Computed values

Ge3Si3N8 (#5), +1% biaxial strain in the (010) plane / GGA-PBEsol / volume 10.5 Å³ per atom
NiPt (#156), +0.8% biaxial strain in the (11-20) plane / MEAM (force field) / energy relative to the unstrained cell 1.699 meV/atom / mean in-plane stress, positive in tension 2.562 GPa
Cd5HgSe6 (#164), at 2 GPa / MACE-MPA-0 (machine-learned potential) / volume 23.1 Å³ per atom
Cu2AlGaO4 (#44), -1% biaxial strain in the (001) plane / r2SCAN meta-GGA / lattice constant a 2.877 Å / lattice constant b 22.55 Å / lattice constant c 5.083 Å / density 5.798 g/cm³ / mean distance to the nearest neighbour 1.866 Å / shortest distance from Cu to its first shell of neighbours 1.840 Å
Y2Pt2BiSb (#160) / PET-OMat-S (machine-learned potential) / formation energy -1.11 eV per atom
wolframite-type FeNbO4 / r2SCAN meta-GGA (remark: not the ground state) / calculated band gap 1.39 eV; vs measured: optical gap = 2.04 eV (monoclinic, powder, diffuse reflectance)
HfZrSiGeO8 (#8) / r2SCAN meta-GGA (remark: doubtful: it includes the strain energy of another functional's geometry) / formation energy -2.93 eV per atom
HfSn3O8 (#47) / HSE06 hybrid DFT / calculated band gap 2.34 eV
TaWAl10 (#149) / GGA-PBE (remark: doubtful) / density of states within about 0.4 eV of the Fermi level 0.296 states/eV per atom
Sr2HfZrO6 (Fm-3m), at 10 GPa / GGA-PBEsol / volume 13.3 Å³ per atom
MnPtAs (F-43m), on the lattice of MnPtSb / DFT-LDA / density of states within about 0.2 eV of the Fermi level 0.346 states/eV per atom / mean Fermi velocity 5.687 10⁵ m/s / spin polarisation near the Fermi level 53.97 % / largest spin moment on one atom 3.819 μB
AgScF4 (#166), on the lattice of NaScF4 / r2SCAN meta-GGA / mean distance to the nearest neighbour 2.110 Å / mean distance from the Ag site to its 8 nearest neighbours 2.437 Å
Ag9In2Bi (P2/m) / MACE-MPA-0 (machine-learned potential) (remark: doubtful) / formation energy -0.01 eV per atom
vacancy-ordered double perovskite Rb2SnBr6 (#225), at 3 GPa / GGA-PBEsol (remark: doubtful) / mean electronic relative permittivity 4.302 / long-wavelength refractive index (mean over directions) 2.074
Si3Ge5 (#156) / GGA-PBEsol / density 4.301 g/cm³ / mean distance to the nearest neighbour 2.397 Å / lattice constant a 3.931 Å / lattice constant c 12.91 Å / mean distance from the Si site to its 4 nearest neighbours 2.398 Å
SnS2, sheet, -0.8% uniaxial strain along a shortest lattice vector / GGA-PBEsol / energy relative to the unstrained cell 0.667 meV/atom / uniaxial stress, positive in tension -0.586 N/m
t-Se, +1.6% uniaxial strain along [11-20] / PBE+D3(BJ) / lattice constant a 4.063 Å / lattice constant c 5.119 Å / density 5.322 g/cm³ / mean distance to the nearest neighbour 2.440 Å / shortest distance from Se to its first shell of neighbours 2.440 Å / longest distance from Se to its first shell of neighbours 2.444 Å; vs measured: unstrained Se (P3121): a = 4.364 Å (300 K); unstrained Se (gray, P3121): density = 4.809 g/cm³ (298 K)
PtSSe (#156), +2% uniaxial strain along [1-100] / PBE+D3(BJ) / lattice constant a 3.726 Å / lattice constant c 18.69 Å / density 9.173 g/cm³ / mean distance to the nearest neighbour 2.456 Å / shortest distance from S to its first shell of neighbours 2.419 Å / longest distance from S to its first shell of neighbours 2.449 Å
Sn6S5Se (P-3m1), on the lattice of Pb6S5Se / GGA-PBEsol / mean distance to the nearest neighbour 2.961 Å / mean distance from the Sn site to its 6 nearest neighbours 2.968 Å
ScInN2 (#123) / DFT-LDA (remark: doubtful) / hole mass (harmonic mean over directions) 0.530 m_e
Si7Ge3Sn4 (#160) / GGA-PBEsol / volume 24.3 Å³ per atom
Pt2GaAl2 (#156) / r2SCAN meta-GGA / density of states within about 0.2 eV of the Fermi level 0.165 states/eV per atom
CaCl2 (P42/mnm), at 1.5 GPa / SCAN / hole mass (harmonic mean over directions) 1.974 m_e
YAl2N3 (Cmc21), +1% uniaxial strain along [010] / GGA-PBE / calculated smallest direct gap 2.436 eV